Calculated properties

compound; case; method; result
gaseous BMe2(SiCl3); -; PBE0-D3(BJ); "permanent electric dipole moment 2.81 D; E(HOMO) -8.06 eV; calculated H-L gap 6.04 eV; ZPE 216.7 kJ/mol; standard-state entropy at 298 K 443 J/(mol K); harmonic vibrational frequency of the most intense IR band 583 cm⁻¹"
an isolated pair of neutral Zr and Te atoms; lowest electronic state found, positive if the Te end is positive; scalar-relativistic r2SCAN; "dipole moment at a separation of 1.4 Å 1.37 D; dipole moment at a separation of 1.5 Å -0.15 D; dipole moment at a separation of 1.6 Å -0.92 D; dipole moment at a separation of 1.8 Å -2.74 D; dipole moment at a separation of 2 Å -3.73 D; dipole moment at a separation of 2.2 Å -4.48 D"
gaseous SiMe(NHMe); name: methyl(methylamido)silicon; ωB97M-V without VV10//ωB97X-D3(BJ); permanent electric dipole moment 1.90 D
single gas-phase pair of neutral Ca and Te atoms; lowest electronic state found, positive if the Te end is positive; scalar-relativistic r2SCAN; "dipole moment at a separation of 0.25 Å 1.00 D; dipole moment at a separation of 0.3 Å 2.54 D; dipole moment at a separation of 0.35 Å 1.34 D; dipole moment at a separation of 0.4 Å -3.65 D; dipole moment at a separation of 0.45 Å -4.14 D; dipole moment at a separation of 0.5 Å -5.12 D"
single gas-phase pair of neutral Be and Tc atoms; lowest electronic state found, positive if the Tc end is positive; scalar-relativistic r2SCAN; "dipole moment at a separation of 1.4 Å 1.91 D; dipole moment at a separation of 1.5 Å 1.71 D; dipole moment at a separation of 1.6 Å 1.50 D; dipole moment at a separation of 1.8 Å 1.17 D; dipole moment at a separation of 2 Å 0.93 D"
single gas-phase pair of neutral H and Ca atoms; lowest electronic state found, positive if the Ca end is positive; scalar-relativistic r2SCAN; "dipole moment at a separation of 0.6 Å 1.20 D; dipole moment at a separation of 0.7 Å 1.42 D; dipole moment at a separation of 0.8 Å 1.11 D; dipole moment at a separation of 0.9 Å 1.30 D; dipole moment at a separation of 1 Å 1.24 D; dipole moment at a separation of 1.1 Å 1.13 D"
gaseous WCpH; name: (cyclopentadienyl)hydridotungsten; ωB97M-V without VV10//ωB97X-D3(BJ); permanent electric dipole moment 1.94 D
gaseous HfPhCl3; name: trichloro(phenyl)hafnium; ωB97M-V without VV10//ωB97X-D3(BJ); permanent electric dipole moment 2.15 D
gaseous MoO(OSiH2OSiH2OSiH2Cl)Cl3; -; ωB97X-D3(BJ); magnitude of the dipole moment 2.76 D
gaseous SbCl3(NHMe2); -; PBE0-D3(BJ); "permanent electric dipole moment 6.57 D; E(HOMO) -7.46 eV; calculated H-L gap 5.84 eV; ZPE 258.4 kJ/mol; standard-state entropy at 298 K 453 J/(mol K); harmonic vibrational frequency of the most intense IR band 316 cm⁻¹"
gaseous Mo(OSiH2OSiH2OH)(OH)F4; -; ωB97X-D3(BJ); magnitude of the dipole moment 4.66 D
gaseous PhEt; name: ethylbenzene; ωB97M-V without VV10//ωB97X-D3(BJ); "permanent electric dipole moment 0.40 D; static electronic polarizability (αxx + αyy + αzz)/3 14.2 Å3"
single gas-phase pair of neutral F and Cr atoms; lowest electronic state found, positive if the Cr end is positive; scalar-relativistic r2SCAN; "dipole moment at a separation of 0.125 Å -0.45 D; dipole moment at a separation of 0.15 Å -0.01 D; dipole moment at a separation of 0.2 Å 1.37 D; dipole moment at a separation of 0.25 Å 2.29 D; dipole moment at a separation of 0.3 Å 2.33 D; dipole moment at a separation of 0.35 Å 1.95 D"
gaseous [AlBr3]2; -; PBE0-D3(BJ); "permanent electric dipole moment 0.07 D; E(HOMO) -8.62 eV; calculated H-L gap 7.10 eV; ZPE 21.3 kJ/mol; standard-state entropy at 298 K 515 J/(mol K); harmonic vibrational frequency of the most intense IR band 381 cm⁻¹"
single gas-phase pair of neutral Ba and Lu atoms; lowest electronic state found, positive if the Lu end is positive; scalar-relativistic r2SCAN; "dipole moment at a separation of 0.4 Å 0.69 D; dipole moment at a separation of 0.45 Å 4.62 D; dipole moment at a separation of 0.5 Å 1.44 D; dipole moment at a separation of 0.6 Å 0.17 D; dipole moment at a separation of 0.7 Å -4.26 D; dipole moment at a separation of 0.8 Å -5.92 D"
gaseous Rh(CH2CHCH2)2(SiCl3); -; ωB97X-D3(BJ); magnitude of the dipole moment 5.08 D
gaseous [TaBr5]2; -; PBE0-D3(BJ); "permanent electric dipole moment 0.00 D; E(HOMO) -8.11 eV; calculated H-L gap 4.11 eV; ZPE 24.3 kJ/mol; standard-state entropy at 298 K 698 J/(mol K); harmonic vibrational frequency of the most intense IR band 268 cm⁻¹"
an isolated pair of neutral Mo and Ir atoms; lowest electronic state found, positive if the Ir end is positive; scalar-relativistic r2SCAN; "dipole moment at a separation of 0.35 Å 0.80 D; dipole moment at a separation of 0.4 Å -5.32 D; dipole moment at a separation of 0.45 Å -2.47 D; dipole moment at a separation of 0.5 Å -1.53 D; dipole moment at a separation of 0.6 Å -3.64 D; dipole moment at a separation of 0.7 Å 1.05 D"
gaseous Mg(SiH3)Cl; -; PBE0-D3(BJ); "permanent electric dipole moment 1.54 D; E(HOMO) -7.52 eV; calculated H-L gap 6.21 eV; ZPE 66.0 kJ/mol; standard-state entropy at 298 K 308 J/(mol K); harmonic vibrational frequency of the most intense IR band 840 cm⁻¹"
gaseous SnH2(py); py: pyridine; PBE0-D3(BJ); "permanent electric dipole moment 6.31 D; E(HOMO) -5.41 eV; calculated H-L gap 3.49 eV; ZPE 269.5 kJ/mol; standard-state entropy at 298 K 379 J/(mol K); harmonic vibrational frequency of the most intense IR band 1678 cm⁻¹"
gaseous RhMeF2; name: difluoro(methyl)rhodium; ωB97M-V without VV10//ωB97X-D3(BJ); permanent electric dipole moment 0.99 D
single gas-phase pair of neutral S and Nb atoms; lowest electronic state found, positive if the Nb end is positive; scalar-relativistic r2SCAN; "dipole moment at a separation of 1.8 Å 2.83 D; dipole moment at a separation of 2 Å 3.90 D"
gaseous InH3(PMe3); name: trihydrido(trimethylphosphine)indium; ωB97M-V without VV10//ωB97X-D3(BJ); permanent electric dipole moment 5.97 D
gaseous SiF(NH2)3; name: triaminofluorosilane; ωB97M-V without VV10//ωB97X-D3(BJ); permanent electric dipole moment 2.15 D
gaseous SO2Br; name: bromodioxosulfur; ωB97M-V without VV10//ωB97X-D3(BJ); permanent electric dipole moment 1.55 D
gaseous WOF4(NMe3); -; PBE0-D3(BJ); "permanent electric dipole moment 4.82 D; E(HOMO) -8.51 eV; calculated H-L gap 5.47 eV; ZPE 359.9 kJ/mol; standard-state entropy at 298 K 465 J/(mol K); harmonic vibrational frequency of the most intense IR band 666 cm⁻¹"
single gas-phase pair of neutral Mn and Te atoms; lowest electronic state found, positive if the Te end is positive; scalar-relativistic r2SCAN; dipole moment at a separation of 2.2 Å -4.64 D
gaseous Ta(NEt)(OiPr)3; -; PBE0-D3(BJ); "permanent electric dipole moment 1.25 D; E(HOMO) -6.76 eV; calculated H-L gap 6.53 eV; ZPE 959.9 kJ/mol; standard-state entropy at 298 K 666 J/(mol K); harmonic vibrational frequency of the most intense IR band 1170 cm⁻¹"
gaseous As(nPr)3; -; PBE0-D3(BJ); "permanent electric dipole moment 0.93 D; E(HOMO) -6.37 eV; calculated H-L gap 6.21 eV; ZPE 741.7 kJ/mol; standard-state entropy at 298 K 506 J/(mol K); harmonic vibrational frequency of the most intense IR band 3116 cm⁻¹"
gaseous BMe2(OMe); name: methoxydimethylborane; ωB97M-V without VV10//ωB97X-D3(BJ); permanent electric dipole moment 1.36 D
gaseous SnCl(NH2)2; name: diamidochlorotin; ωB97M-V without VV10//ωB97X-D3(BJ); permanent electric dipole moment 3.62 D
gaseous W(OEt)6; -; PBE0-D3(BJ); "permanent electric dipole moment 1.43 D; E(HOMO) -7.31 eV; calculated H-L gap 5.92 eV; ZPE 1112.5 kJ/mol; standard-state entropy at 298 K 744 J/(mol K); harmonic vibrational frequency of the most intense IR band 1143 cm⁻¹"